Q: What does ωB97M-V//ωB97X-D3(BJ) give for gaseous RhMe3⁺ (cation of: trimethylrhodium)?
A: The spin multiplicity of the ground state is 2.

Q: What does optB88-vdW//rev-vdW-DF2 give for CH2C(C)CC(CH)CH2 adsorbed on Ru(10-15) (remark: the same calculation in rev-vdW-DF2 missed its lab check)?
A: The formation energy referenced to gas-phase CH4 and H2 is 6.21 eV.

Q: What does DFT-HSE06 give for the V_O-F_O associate in magnesium monoxide (most stable configuration on the diffusion path) (remark: a rival form or path lies close; not checked against measurements)?
A: The algebraically smallest eigenvalue of Pij, the elastic dipole tensor, in the +1 charge state with EF at the valence-band edge (positive if the crystal expands) is 4.2 eV, the intermediate principal double-force moment of the defect (elastic dipole, positive = expansive), charge +1, Fermi level at the top of the valence band is 4.5 eV and the P1 in the +1 charge state for EF = Ev (elastic dipole principal values ordered P1 ≥ P2 ≥ P3, positive for dilatation of the crystal) is 4.9 eV.

Q: What does r2SCAN-D4//ωB97X-D3(BJ) give for W(CO)4(PH3)⁻ formation from gaseous W(CO)5(PH3) by electron-induced dipolar dissociation with loss of CO⁺ (remark: not checked against measurements)?
A: The thermochemical threshold Eth(0 K) is 13.99 eV.

Task: estimate the DD-PBE0 result for O at an interstitial site in amorphous Ga-Zn oxide (Ga:Zn = 1:1 at. ratio) (site hosting a peroxide anion at net defect charge 0, cation–O distances 1.88 Å (Ga) and 1.99 Å (Zn) for one atom, 1.98 and 1.98 Å (both Zn) for the other) (remark: a learned potential made the glass; not checked against measurements, and a related check on crystals missed; a single hole may be bound too weakly; one site in one model).
Answer: (-/0) CTL below the CBM 1.16 eV, (2-/-) CTL below the CBM 1.85 eV, (-/0) CTL above the VBM 2.65 eV and (2-/-) CTL above the VBM 1.96 eV

Task: estimate the RPBE on rescaled r2SCAN geometries result for an extra N atom in amorphous Ru50Ta50 (in one cell, at the most stable site, with nearby atoms Ta 2.09, Ta 2.12, Ta 2.13, Ta 2.15, Ru 2.16, Ru 2.40 Å away, without zero-point energy) (remark: not checked against measurements; a learned potential made the glass).
Answer: lowest site solution energy per atom referenced to gaseous N2 -1.34 eV

Task: estimate the HISS result for a Si dangling bond (backed by three Si, a centre of the Pb family) near the interface of Si4O5N2 on Si(001) (0.9 Å into the Si from interface 1, total charge 0, reaction: Si• + H2 → Si-H + H) (remark: one path at one site in one model; the released atom ends up bonded, not free; the same calculation in HSE06 missed its lab check).
Answer: ΔETS vs. DB⁰ + H2(g) 1.10 eV, FS energy referenced to the separated reactants, neutral dangling bond and gas-phase H2 0.68 eV and asymptotic reaction energy (separated reactants to separated products) 1.30 eV

Q: What does DFT-r2SCAN give for Pt solute atom in the [001]-tilt Σ5 (310) symmetric grain boundary of bcc Mo (Mo substitutional site, 1.2 Å off the boundary plane, 1 solute/0.78 nm²) (remark: this method missed its lab check)?
A: The solute binding energy relative to a substitutional site in bulk Mo, negative if bound is -0.91 eV.

Q: What does HSE06 on r2SCAN geometries give for an O atom (bonded to 4 In; 3.19 Å from the defect) at an O vacancy holding two H (charge +2; as one H on metal and a hydroxyl; the missing O was bonded to 2 In, 1 Ga and 1 Zn; nearest metals In at 2.1 Å, Zn at 2.2 Å, In at 2.2 Å, Ga at 2.4 Å and Ga at 3.7 Å) in amorphous In-Ga-Zn-O (In:Ga:Zn = 10:1:1) (remark: such values missed their lab check; a learned potential made the glass)?
A: The ¹⁷O quadrupole coupling constant (C_Q) is -3.15 MHz.

Q: What does LC-ωPBE-D3(BJ)/SMD//B3LYP-D4 give for H3PO4-induced splitting of Si(OSiH3)2(OH)-OSiH3 (SiO2 model cluster) at its Si–O bond under aqueous conditions (associative alternative to the lowest reaction path identified, at 1 M etchant with 3 more explicit waters) (remark: this method missed its lab check)?
A: The Gibbs energy of activation at 25 °C taken as the largest increase from the reactants or any preceding minimum is 78.2 kJ/mol.

Task: estimate the HSE06 on r2SCAN geometries result for interstitial cobalt diffusion in molybdenum monocarbide (P-6m2) (remark: a hybrid on so coarse a k-mesh is unreliable in a metal).
Answer: local magnetic moment on Co in the transition state 1.75 μ_B

Task: estimate the DFT-PBEsol result for YMo6Se8 (R-3) (r2SCAN structure).
Answer: ρ₀λ product along a (constant mean free path approximation) 103 ×10⁻¹⁶ Ω m², product of bulk resistivity and electron mean free path for current along c, with constant mean free path 25.5 ×10⁻¹⁶ Ω m² and resistivity × mean free path (constant MFP, based on direction-averaged conductivity) 51.2 ×10⁻¹⁶ Ω m²

Task: estimate the B3LYP-D4/C-PCM result for the second transition state in the aqueous cleavage of the Si-O bond of Si(OSiH3)2(OH)-OSiH3 (a cluster model of SiO2) by HF with H3PO4 (3 further explicit waters, etchant at 1 mol/L, its parts already together, associative path; at this point: H transfer).
Answer: Si-O bond distance (bond to the leaving group) 1.815 Å and imaginary frequency magnitude 578 cm⁻¹

Q: What does harmonic transition-state theory on optB88-vdW//rev-vdW-DF2 give for the reaction TiCpCl2* → TiCl2* + (Cp)* on N/Ti-terminated TiN(100) (remark: the same calculation in rev-vdW-DF2 missed its lab check on barriers; DFT didn't follow the whole path)?
A: The log10 of the rate constant of the forward reaction in s⁻¹ at 200 °C is 2.0, the log10 of the rate constant of the forward reaction in s⁻¹ at 300 °C is 4.1, the log10 of the rate constant of the forward reaction in s⁻¹ at 400 °C is 5.5 and the log₁₀(k_−1/s⁻¹), reverse step, per site with θ = 1 for each reacting adsorbate, T = 300 °C is 11.0.

Q: What does HSE06 (partly with r2SCAN force constants) + T-matrix and Boltzmann transport give for B on C's site in C (Fd-3m) (neutral, 1 unpaired electron, 1e20 defects/cm³, 300 K, relaxation-time approximation) (remark: the same calculation in r2SCAN missed its lab check; leaves out scattering by the defect's spin or reorientation; the change in the bonds probably reaches beyond the atoms calculated; rough, as its electronic state depends on the k-points; the force constants are rough)?
A: The phonon frequency at 50% cumulative lattice thermal conductivity is 9.4 THz and the phonon MFP Λ at κ_cum/κL = 50% is 740 nm.

Q: What does HSE06 on r2SCAN+rVV10 geometries give for Gd-doped m-Hf0.5Zr0.5O2 (P21/c), 6.25 cat% Gd, with 1.56% compensating O vacancies (0 GPa, Hf15Zr15Gd2O63 quasirandom supercell, single configuration) (remark: not checked against measurements)?
A: The energy difference from the polar Pca2_1 phase, E − E(Pca2_1) is -56.0 meV per formula unit.

Q: What does DFT-r2SCAN give for substitutional Al on the Ni sublattice paired with a single Ni vacancy in NiAl3 (Pnma) (remark: this method missed its lab check on diffusion in compounds; a lower path may exist)?
A: The migration barrier along the a axis is 2.99 eV, the diffusion activation energy Q along the a axis, defect formation plus migration, stoichiometric composition at 300 °C is 5.68 eV, the migration energy along the b axis is 2.30 eV, the Qb (formation plus migration), stoichiometric composition at 300 °C is 4.99 eV, the c-axis migration barrier is 2.99 eV and the activation energy for diffusion along c (formation + migration), stoichiometric crystal at 300 °C is 5.68 eV.

Q: What does HSE06 band edges on the r2SCAN+rVV10 line-up give for a ferroelectric o-phase (Pca21) ZrO2 (001) layer between two grounded B-terminated ZrB2 (0001) contacts (tFE = 8 cation layers, ZrB2 (AlB2 type) strained to the FE, abrupt interfaces, single domain, P referenced to Fm-3m fluorite) (remark: this method missed its lab check)?
A: The φBn at the interface where P points from the electrode into the film is 2.11 eV, the electron barrier Φe at the interface with positive bound polarization charge is 2.25 eV, the hole injection barrier at the electrode from which the polarization points away is 3.49 eV and the φBp at the interface where P points from the film into the electrode is 3.35 eV.

Q: What does HSE06 on r2SCAN geometries give for an O atom (bonded to 3 Ga; 2.94 Å from the defect) at an O vacancy holding one H (charge +1; as H on metal; the missing O was bonded to 1 Ga and 2 Zn; nearest metals Ga at 1.8 Å, Zn at 2.1 Å, Zn at 2.8 Å, In at 3.1 Å and Ga at 3.7 Å) in low-density a-InGaZnO4 (ρ = 4.75 g/cm³) (remark: such values missed their lab check; a learned potential made the glass)?
A: The ¹⁷O quadrupole coupling constant (C_Q) is 5.48 MHz.

Q: What does PBE0-D3(BJ) give for the gas-phase reaction Cu(dmap)2 + H2 → CuH(dmap) + Hdmap (dmap: 1-dimethylamino-2-propoxo) (remark: not checked against measurements)?
A: The heat of reaction at 298 K (ΔH, negative if exothermic) is 115.6 kJ/mol and the ΔS_rxn at 298 K and 1 bar is 95 J/(mol K).

Q: What does B2GP-PLYP-D3(BJ)//ωB97X-D3(BJ) give for the gas-phase ion-pair formation e⁻ + GaEt2 → GaEt⁺ + C2H5⁻ + e⁻ (remark: not checked against measurements)?
A: The thermochemical threshold Eth(0 K) is 8.90 eV.

Q: What does r2SCAN+rVV10 give for perovskite SrTiO3 with 1 Hf for Ti in 4 formula units ((001) film at -2% biaxial strain, space group P4, pseudocubic axes a ≤ b) (remark: not checked against measurements; for one orientation of the dopants)?
A: The lattice parameter a is 3.867 Å, the cell parameter along the b axis is 3.867 Å, the lattice parameter c is 4.035 Å, the formula unit volume Vfu is 60.34 Å^3 and the average bond angle at the anions bridging octahedra is 168.3 °.

Q: What does RPBE on r2SCAN geometries give for an extra W atom in amorphous W2N (relaxed from the largest voids, mean over sites) (remark: not checked against measurements; a learned potential made the glass; the glass settled further at some sites)?
A: The insertion energy relative to bulk W is 0.61 eV.

Task: estimate the r2SCAN+rVV10//rev-vdW-DF2 result for loss of one H atom from adsorbed HN(CH3)2 to the surface, forming N(CH3)2* and H*, on Al-terminated Al3Ti(110) (remark: not checked against measurements).
Answer: reaction energy E_rxn, non-interacting separate adsorbates -0.11 eV

Q: What does RPBE + defect scattering theory give for zirconium disilicide (Cmcm) (remark: not checked against measurements; may not be converged with the cell's size)?
A: The off-stoichiometry residual resistivity coefficient per at.% Zr excess at low defect concentration, for V_Si vacancies on the 4c site with a shortest contact to Si (2.39 Å) is 95.7 micro-ohm cm.

Task: estimate the DFT-PBEsol result for C15 Be2Cu (remark: not checked against measurements).
Answer: SF, summed over both spins 23.0 Å⁻², Fermi velocity averaged over the Fermi surface 8.96 ×10⁵ m/s and DOS at EF 0.145 states/(eV atom)

Q: What does DFT-PBEsol give for Mo2Hf (P63/mmc) (relaxed using the r2SCAN functional)?
A: The G/A (ballistic) across (0001) is 0.423 ×10¹⁵ S/m², the G/A (ballistic) across (10-10) is 0.513 ×10¹⁵ S/m², the G/A (ballistic) across (11-20) is 0.519 ×10¹⁵ S/m² and the G/A (ballistic) across (10-11) is 0.521 ×10¹⁵ S/m².

Task: estimate the DFT-r2SCAN result for an In atom (bonded to 5 O at 1.97 to 2.65 Å) in amorphous In-Ga-Zn-O (In:Ga:Zn = 2:2:1) (defect-free quenched configuration #7) (remark: such values missed their lab check, which had only other elements; a learned potential made the glass).
Answer: ¹¹⁵In nuclear quadrupole coupling constant (C_Q) -356 MHz and quadrupolar asymmetry parameter ηQ 0.64

Task: estimate the DFT-HSE06 result for an adatom of C on free-standing monolayer phosphorene (remark: the same atoms are lower as another defect; such sites, shapes and spins missed their lab check).
Answer: QB(C) at q = 0 -1.98 e, net spin polarization N_↑ − N_↓ in the -1 charge state 1 μ_B, nearest-neighbour C–P distance in charge state -1 1.76 Å, C height above the top atomic layer in charge state -1 0.07 Å and QB(C) at q = -1 -1.96 e

Task: estimate the DFT-r2SCAN result for the Si_i defect in β-trisilicon tetranitride (net charge +2 e).
Answer: Si Bader charge (one atom, 3.2 Å from the defect center) 3.07 e

Task: estimate the B3LYP-D4/C-PCM result for Si(NHSiH3)(NH2)2–NHSiH3 in aqueous solution (reactant, before attack at the bond written as a dash).
Answer: Si-N bond distance (bond to the leaving group) 1.727 Å

Task: estimate the r2SCAN+rVV10//rev-vdW-DF2 result for the reaction Ti(CH3)Cl3(g) + 4 SiH2I2(g) → TiSi2(s) + 3/2 SiCl2(g) + 1/2 SiI2(g) + CH4(g) + 7 HI(g) (remark: this method missed its lab check, putting depositions too far uphill).
Answer: reaction energy (electronic) 6.96 eV, ΔG at 200 °C with each gas at 1 bar 3.76 eV, ΔG at 300 °C with each gas at 1 bar 3.16 eV and ΔG at 400 °C with each gas at 1 bar 2.56 eV